{"formula": "the Σ89 (13 3 0)[001] symmetric tilt grain boundary in bcc W", "xc": "r2SCAN", "shortest W-W distance [Å]": 2.54}